Simulation summary

Formula & Space group & System & Method & Remark & Result \\
\hline
pristine Cu(111) & - & surface Cu atom (bonded to 9 Cu, and to C of the adsorbate; 0.1 Å above the adsorbate-free surface's top heavy atom; one of 3 alike) beside the adsorbed product of the step Me* → CH2* + H* (earlier: Me is adsorbed alone), adsorption density 1.14 nm⁻² & r²SCAN on r²SCAN+rVV10 geometries & the product may have lower forms & ground-state partial charge on Cu from Bader analysis 0.14 e; atoms-in-molecules (AIM) charge on Cu with the core vacancy present and its charge counted 0.63 e; spread of initial-state Cu 2p3/2 binding-energy shifts over like sites (maximum minus minimum) 0.29 eV \\
m-hafnium oxide & - & Y–Cu complex (Y(Hf)–Cuᵢ), charge 0, atom: Cu with 5 O at 1.96 to 2.45 Å and 3 Hf at 2.49 to 2.77 Å, part of the defect & DFT (r2SCAN) & - & ground-state q_Bader(Cu) 0.64 e \\
ruthenium monosilicide & Pm-3m, cubic & Cu on the Ru site (CuRu) & DFT (r2SCAN) & - & Bader charge on Cu -0.04 e; Cu magnetic moment 0 μ_B; defect relaxation volume -0.1 Å3; minimum Cu-Si distance 2.51 angstrom; minimum Cu-Ru distance 2.91 angstrom \\
tantalum & Im-3m, cubic & Cu_Ta at the (112) CTB, laterally displaced from the ideal structure & DFT (r2SCAN) & - & Bader charge of Cu at the site nearest the fault plane -0.76 e; d_NN(Cu), site closest to fault plane 2.799 angstrom; Bader charge of Cu far from the fault -0.78 e; d_NN(Cu) far from the fault 2.838 angstrom; ΔV_rel at a site remote from the fault plane -5.4 Å3 \\
dinickel silicide & Pnma, orthorhombic & Cu diffusion via vacancies, at a Ni lattice site with a paired Ni vacancy, cell axes ordered b < a < c & DFT (r2SCAN) & - & Bader charge on Cu at the saddle point -0.17 e; μ(Cu) at the transition state 0 μ_B; V_rel (saddle point) 0.7 Å3; shortest Cu–Si separation in the transition-state geometry 2.19 angstrom; shortest Cu–Ni separation in the transition-state geometry 2.31 angstrom \\
alpha-quartz silica & P3₂21, trigonal & Ge–Cu complex (Ge(Si)–Cuᵢ), charge +1, atom: Cu with 2 O at 1.92 Å, part of the defect & DFT (r2SCAN) & - & ground-state q_Bader(Cu) 0.72 e \\
bare, unpassivated (111) Cu₂O & - & surface Cu atom (bonded to 2 O, and to Cl of the adsorbate; 0.5 Å below the adsorbate-free surface's top heavy atom) beside reacted Si2Cl6 (split into Cl4Si2 (on Cu and O) and 2 × Cl (on Cu)), adsorption density 0.81 nm⁻² & r²SCAN on r²SCAN+rVV10 geometries & another termination may be more stable; the surface is metastable, as it has a lower form; other products may be lower & ground-state partial charge on Cu from Bader analysis 0.68 e \\
cobalt & Fm-3m, cubic & substitutional Cu atom (CuCo), periodic simulation cell of 108 sites & DFT (r2SCAN) & - & Bader charge on Cu -0.15 e; minimum Cu-Co distance 2.50 angstrom; offset Δr(Cu) from the lattice site 0.00 angstrom; coordination number of Cu 12; defect relaxation volume 0.2 Å3; one-third of the trace of the elastic dipole tensor 0.3 eV \\